Simulation summary

Calculations on the aqueous cleavage of the Si-N bond of Si(NH2)2(OH)-NHSiH3 (a cluster model of silicon nitride) by F⁻ (2 further explicit waters, etchant at 1 mol/L, associative path) with ωB97M-V/SMD//B3LYP-D4 (remark: this method missed its lab check) yield a ΔEel(separated reactants → product complex) of -55.9 kJ mol⁻¹.
Calculations on the aqueous cleavage of the Si-Si bond of Si(SiH3)3-SiH3 (a cluster model of silicon) by NH2O⁻ (3 further explicit waters, etchant at 1 mol/L, associative path) with ωB97M-V/SMD//B3LYP-D4 (remark: this method missed its lab check) yield a ΔEel(separated reactants → product complex) of -93.8 kJ mol⁻¹.